{"formula": "SSeZr", "sg": "P-3m1, trigonal", "case": "two-dimensional (2D) nanosheet, 2 layers", "xc": "LDA", "valence band maximum below the vacuum level [eV]": 5.91}
{"formula": "antifluorite Li2S", "sg": "Fm-3m", "case": "(111) surface, 16.4 Å film", "xc": "LDA", "valence band maximum below the vacuum level [eV]": 4.79}
{"formula": "ordered Sn₀.₅Ge₀.₅(0001) surface", "sg": "R-3m, rhombohedral", "case": "21.2 Å film, hydrogen-capped", "xc": "LDA", "valence band maximum below the vacuum level [eV]": 4.64}
{"formula": "Mg₂SSb₂Se₅", "case": "two-dimensional (2D) nanosheet", "xc": "PBE+D3", "remark": "doubtful", "valence band maximum below the vacuum level [eV]": 5.95}
{"formula": "GeSb₂Te₄ (GST124)", "sg": "R3m, rhombohedral", "case": "two-dimensional (2D) nanosheet, 1 layer", "xc": "rev-vdW-DF2", "remark": "doubtful", "valence band maximum below the vacuum level [eV]": 5.32}
{"formula": "CdSe", "case": "(110) film, about 9 Å thick, with Te for the outermost Se", "xc": "PBEsol", "valence band maximum below the vacuum level [eV]": 5.21}
{"formula": "ordered In₀.₄Ga₀.₆Sb(100) surface", "sg": "Imm2, orthorhombic", "case": "4.4 Å film", "xc": "WC", "valence band maximum below the vacuum level [eV]": 4.74}
{"formula": "ordered W₀.₅Mo₀.₅Te₂", "sg": "Pmmn, orthorhombic", "case": "two-dimensional (2D) nanosheet, 1 layer", "xc": "HSE06@PBE", "valence band maximum below the vacuum level [eV]": 4.86}
{"formula": "Cl₃HRb₄(110) surface", "sg": "P4/mmm, tetragonal", "case": "9.7 Å film", "xc": "PBE+D3(BJ)", "valence band maximum below the vacuum level [eV]": 3.88}
{"formula": "Rb2SiBrI5", "sg": "I4mm", "case": "(100) surface, 11.8 Å film", "xc": "PBEsol", "valence band maximum below the vacuum level [eV]": 5.56}
{"formula": "rutile GeO2", "sg": "P42/mnm", "case": "(100) surface, 11.1 Å film", "xc": "LAK", "valence band maximum below the vacuum level [eV]": 8.93}
{"formula": "ordered As₂S₁.₅Se₁.₅", "case": "neutral vacancy on the S sublattice (site 2 of 3) in a sheet, 30-atom cell", "xc": "RPBE+D3", "remark": "doubtful", "valence band maximum below the vacuum level [eV]": 4.96}
{"formula": "Ga5As2Sb3", "case": "(100) film, about 8 Å thick ({110} on the underlying cubic axes), with P for the outermost As", "xc": "r2SCAN+rVV10", "valence band maximum below the vacuum level [eV]": 5.00}
{"formula": "InGaS3", "sg": "R3c", "case": "(11-20) surface, 6.4 Å film", "xc": "PW91", "valence band maximum below the vacuum level [eV]": 6.15}
{"formula": "In₂P₃Tl(11-20) surface", "sg": "P3m1, trigonal", "case": "4.2 Å film", "xc": "HSEsol", "valence band maximum below the vacuum level [eV]": 5.69}
{"formula": "ordered HgS₀.₅Se₀.₅(11-20) surface", "sg": "P3m1, trigonal", "case": "8.5 Å film", "xc": "PBEsol", "valence band maximum below the vacuum level [eV]": 5.53}